We ran r²SCAN on the Ba–Sn complex (Ba_Hf–Sn_Hf) in monoclinic HfO2 (P21/c) (lowest-energy configuration for each charge state) (remark: not checked against measurements) and found that its lowest principal elastic dipole moment at charge -2 and EF = Ev (positive sign: defect expands the lattice) is 18.3 eV, its intermediate principal component of the defect elastic dipole in charge state -2, Fermi energy at the valence-band maximum, positive for a defect that expands the host is 24.8 eV and its largest elastic dipole eigenvalue at charge -2, Fermi energy at the valence-band maximum (positive if the lattice expands) is 43.7 eV. We ran r2SCAN-D4//ωB97X-D3(BJ) on the gas-phase ion-pair formation e⁻ + ZrCl2(NMe2)2 → ZrCl2(NMe2)⁻ + NMe2⁺ (rearranged) + e⁻ (remark: not checked against measurements) and found that its thermochemical reaction threshold ΔE(0 K) is 8.97 eV. We ran RPBE on rescaled rev-vdW-DF2 geometries on outward diffusion of O at the Ni-terminated δ-Ni2Si(100) surface (lattice setting b < a < c, 1.9 × 10¹⁴ O atoms/cm², initial state the most stable site at depth ≤ 2.15 Å, final state the most stable surface site) (remark: not checked against measurements; a whole plane shifted sideways, so it may depend on the slab's size) and found that its overall energy barrier without zero-point correction is 0.24 eV. We ran harmonic transition-state theory on RPBE//rev-vdW-DF2 on the reaction H2* → 2 H* on Mo(110) precovered with 3.6 PF3 per nm² (1.12 nm² cell) (remark: any barrier to entering the layer is left out) and found that its log10 γ (reaction probability per gas-phase collision with the surface, no blocking by the layer, 300 °C) is -0.9. We ran r2SCAN+rVV10 on the reaction Ge-S + H2 → Ge-H + H-S of one molecule with one Ge-S bond in a-GeS2 (state: product, site: one 2.33 Å bond selected for low TS energy, attacked Ge neighbours: 4 S, leaving S neighbours: 3 Ge, angles to the bond at S: 76°, 81°) (remark: a learned potential made the glass) and found that its Ge–S distance (attacked atom to leaving atom) is 3.61 Å, its Ge(attacked)–H(attacking, from the molecule) distance is 1.53 Å, its r(attacking H···transferred H) is 2.19 Å and its distance between the leaving S and the transferred H is 1.35 Å. When ligand exchange between Pt(CH3)2(CO)2 and SiH3N(CH3)2 to give Pt(N(CH3)2)(CH3)(CO)2 and SiH3CH3 in the gas phase is calculated with ωB97X-D3(BJ), the length of the first reactant's platinum–carbon bond undergoing reaction is 2.09 Å, the Mayer bond order of the first reactant's reacting platinum–carbon bond is 0.88, the Pt partial charge in the first reactant (Hirshfeld scheme) is 0.27 e, the length of the reacting Si–N bond in the second reactant is 1.72 Å, the Si–N Mayer bond order in the second reactant (reacting bond) is 1.11 and the Hirshfeld partial charge on the Si atom of the second reactant is 0.34 e. When the B–O complex (B_Al–O_N) in wurtzite AlN (P63mc) (charge 0, spin 1/2, about Cs symmetry, nucleus: Al with 4 N at 1.88 to 1.94 Å, 3.25 Å from the atom with the most spin) is calculated with HSE (remark: the isotropic part lacks core polarization), the principal ²⁷Al hyperfine coupling of smallest magnitude is 71.4 MHz, the intermediate-magnitude principal value of the ²⁷Al hyperfine tensor is 71.5 MHz and the ²⁷Al principal hyperfine constant Aii (largest in magnitude) is 81.3 MHz. We ran DD-r2SCAN on a substitutional Cr impurity at the Hf site in ordered Hf0.5Zr0.5O2 (Pc) (spin magnetic moments of 1 and 2 μB in charge states +1 and 0, respectively) (remark: the host also self-traps holes; such barriers missed their lab check, and real ones can be far lower) and found that its Eb (Marcus), hole capture, q = 0 is 0.00 eV. When the bound Cl–vacancy pair, with the vacancy on the Si site, in Pd2Si (P-62m) (most stable of the nonequivalent Si vacancy sites) is calculated with PBEsol on rescaled r2SCAN geometries (remark: not checked against measurements), the log10 of the vacancy concentration per host atom required to trap 50% of the Cl at 100 °C is -38.3, the log10 of the vacancy concentration per host atom required to trap 50% of the Cl at 400 °C is -21.5 and the log10 of the vacancy concentration per host atom required to trap 50% of the Cl at 800 °C is -13.7. When a Si dangling bond backed by two O and one Si near the SiO2/Si(111) interface (1.4 Å into the amorphous SiO2 from interface 1, total charge 0, reaction: Si-H → H in one of that atom's back bonds) is calculated with HISS + transition-state theory with a kT/h prefactor (remark: one path at one site in one model; the bonds that change differ from those named; a lower spin state wasn't relaxed; the same calculation in HSE06 missed its lab check), the log10(kf/s⁻¹) with zero-point energy correction at 125 °C is -23.9, the log10(kf/s⁻¹) with zero-point energy correction at 400 °C is -8.6, the zero-point-corrected log10 of the reverse reaction rate in s⁻¹ at 125 °C is 2.6 and the zero-point-corrected log10 of the reverse reaction rate in s⁻¹ at 400 °C is 7.0. We ran r²SCAN on the Al–vacancy complex (Al_Ga–V_Ga) in wurtzite GaN (P63mc) (charge -3, C1 symmetry, local vibrational mode: the 3rd highest of 5 found about its light atoms, in a phonon gap) and found that its angle between the c axis and the displacement of the defect Al atom is 73 °. When a substitutional Fe impurity at the Al site in alpha-Al2O3 (R-3c) (net charge: +2, number of unpaired electrons: 3) is calculated with HSE06 (partly with r2SCAN force constants) + T-matrix (remark: not checked against measurements; the defect's scattering is probably a little low; a charged defect's resonance can depend on the cell's size; leaves out scattering by the defect's spin or reorientation), the lowest resonant phonon-scattering frequency, sharp or broad, from the scattering phase shifts is 10 THz. When a Ga atom (bonded to 6 O; 3.34 Å from the defect) at an O vacancy holding one H (charge +1; as H on metal; the missing O was bonded to 4 In; nearest metals In at 2.2 Å, In at 2.4 Å, In at 2.6 Å, In at 2.7 Å and Ga at 2.9 Å) in amorphous oxide of In and Ga in the atomic ratio 3:1 is calculated with HSE06 on r2SCAN geometries (remark: such values missed their lab check; a learned potential made the glass), the ⁷¹Ga QCC (C_Q) is 19.6 MHz. We ran HSE on Os_Pd in free-standing monolayer penta-PdSe2 (remark: such sites, shapes and spins missed their lab check) and found that its M_tot (spin only, q = -1) is 1 μ_B, its shortest Os–Se interatomic distance at charge -1 is 2.42 Å and its Os Bader charge, charge state -1 is 0.32 e. We ran rev-vdW-DF2//r2SCAN+rVV10 on the reaction Cu* + 2 Cl* + dmpe(g) → Cu vacancy + CuCl2(dmpe)(g) (dmpe = 1,2-bis(dimethylphosphino)ethane) at a top Cu atom (originally bonded to 4 Cl) on CuCl2(001) (1.67 nm² supercell) (remark: not checked against measurements; a lower magnetic state may exist; its electronic state is in doubt) and found that its overall ΔE per removed atom is 0.78 eV. We ran PBEsol on HSE06 geometries on the Bi–vacancy pair (E center) (Bi_Si–V_Si) in c-Si (charge +1, spin 1, about Cs symmetry, nucleus: Bi with 3 Si at 2.74 to 2.77 Å, part of the defect, 3.31 Å from the atom with the most spin) (remark: the ground state is unsure; not a gapped ground state in this method) and found that its net spin within the atom's Voronoi cell is 0.056 electrons. When the reaction Ti(CH3)2Cp2(g) + 2 (CH3)3CNH2(g) → Ti(s) + 2 CpH(g) + 2 CH3C(CH3)NH(g) + 4 CH3(g) is calculated with rev-vdW-DF2 (remark: this method missed its lab check, putting depositions too far uphill), the reaction energy without zero-point or thermal corrections is 11.44 eV, the Gibbs reaction energy at 200 °C, all gases at 1 bar each is 6.61 eV, the Gibbs reaction energy at 300 °C, all gases at 1 bar each is 5.75 eV and the Gibbs reaction energy at 400 °C, all gases at 1 bar each is 4.90 eV. When the aqueous equilibrium [Ce(H2O)9]⁴⁺ + SO4²⁻ ⇌ [Ce(SO4)(H2O)7]²⁺ + 2 H2O (ligand, in any protonation state: sulfate) is calculated with r2SCAN-D4/SMD//B3LYP-D4 with no outer waters (remark: the same calculation in ωB97M-V/SMD missed its lab check; the method's mean absolute error on like measurements is 10.1 log units), the log10 of the complex formation constant at 25 °C is 23.9. When thermal ALD of HfSi on Si-terminated HfSi(210) (axes b < c < a) from Hf(N(CH3)2)3Cp, then SiH4 (doses: 10 Pa for 2 s then 100 Pa for 10 s, with 5 s purges) is calculated with a mean-field microkinetic model on RPBE//rev-vdW-DF2 (worse than guessing on published processes) (remark: this model missed its lab check; the model has no sink for the precursor's carbon, so any that stays limits growth; no growth of HfSi; that may be false, as this functional puts deposition too far uphill), the net Hf atom uptake per ALD cycle at 400 °C is 0.00 atoms/nm² and the net Si atom uptake per ALD cycle at 400 °C is 0.00 atoms/nm². We ran HSE06 (partly with r2SCAN force constants) + T-matrix and Boltzmann transport on a C interstitial defect in wurtzite ZnO (charge state +1, 1 unpaired electron, free-carrier scattering neglected, defect concentration 1 × 10²⁰ cm⁻³) (remark: the same calculation in r2SCAN missed its lab check on dopants that give free carriers; the defect's scattering is probably a little low; leaves out scattering by the defect's spin or reorientation; from a small supercell, whose images affect the defect strongly; rough, as an atom is too loosely held to be harmonic) and found that its average inverse phonon lifetime due to defects at 1.5 THz is 4.1 ns⁻¹, its average inverse phonon lifetime due to defects at 2 THz is 32 ns⁻¹, its average inverse phonon lifetime due to defects at 3 THz is 77 ns⁻¹ and its average inverse phonon lifetime due to defects at 4 THz is 71 ns⁻¹. We ran r²SCAN on a substitutional Mo impurity at the Ga site in monoclinic Ga2O3 (gallium site having 4 oxygen neighbours, mean distance 1.84 Å, excess of spin-up over spin-down worth 0 μB at charge +3 and 1 μB at charge +2, charge +2 relaxed to a metastable form) (remark: the host also self-traps holes; such barriers missed their lab check, and real ones can be far lower) and found that its classical barrier to hole trapping by the defect in charge state +2, from configuration-coordinate curves is 0.00 eV and its Eb (Marcus), hole capture, q = +2 is 0.00 eV. We ran rev-vdW-DF2//r2SCAN+rVV10 on the etch step (*Ge)(*Si)(*SiH)Ge(OH) + H2O(g) → (*Ge)(*Si)Ge(OH)2 + *SiH2 (H2O breaking the Ge-Si dimer bond) on H-terminated Si0.5Ge0.5(100)-(2×1) with one H per dimer atom (Ge centre, starting bond lengths Ge–O 1.81 Å, Ge–Si 2.40 Å, Ge–Si 2.48 Å, Ge–Ge 2.45 Å, 2.48 Å bond cleaved, surface area per cell 1.22 nm²) (remark: not checked against measurements; one random arrangement of the alloy) and found that its ΔE_ads prior to reaction (< 0 when bound) is -0.46 eV and its reaction energy from separated reactants to product is -0.31 eV. We ran optB86b-vdW on r2SCAN geometries on Be solute in Ir (Fm-3m) (remark: the same calculation in r2SCAN missed its lab check on differences between solutes) and found that its equilibrium Ea for diffusion via vacancies, from the ground-state site is 3.53 eV. When the reaction WOF4(g) + CH3OH(g) → W(s) + CO2(g) + 4 HF(g) is calculated with CCSD(T) with measured sublimation enthalpies, the ΔrH(298 K) is 2.04 eV.